First-principles data

| formula | symmetry | case | functional | remark | result |
|---|---|---|---|---|---|
| quartz (SiO2) | P3221, trigonal | interstitial Ag atom (Ag_i), spin magnetic moments of 1 and 0 μB in charge states +2 and +1, respectively | DD-r2SCAN | such barriers missed their lab check, and real ones can be far lower | classical activation energy for hole capture at charge +1, from the CC diagram 0.01 eV; nonradiative hole capture barrier in the Marcus approximation, charge state +1 before capture 0.01 eV |
| amorphous InGaZnO4 of low density (5.24 g/cm³) | - | O atom (bonded to 2 In and 2 Zn; 3.12 Å from the defect) at an O vacancy holding one H (charge +1; as H on metal; the missing O was bonded to 2 In and 1 Zn; nearest metals In at 2.0 Å, In at 2.1 Å, Zn at 2.2 Å, Zn at 3.1 Å and Ga at 3.2 Å) | LAK on r2SCAN geometries | such values missed their lab check; a learned potential made the glass | ¹⁷O NMR quadrupolar coupling parameter C_Q -1.92 MHz |
| reaction CH3CNC* + O* → CH2CNC* + OH* on the Ru(10-15) surface | - | - | rev-vdW-DF2 | this method missed its lab check | reaction barrier referenced to the separately adsorbed reactants 1.63 eV |
| bare Cu(111) | - | C atom (bonded to 2 C and S) of intact adsorbed PhSH, coverage 1.14 per nm² | PBEsol ΔSCF on r2SCAN+rVV10 geometries | not checked against measurements | core-level C 1s binding-energy shift (relative to C bonded to 2 C and S in gaseous PhSH, after adding the adsorbate-free surface's work function) -1.09 eV |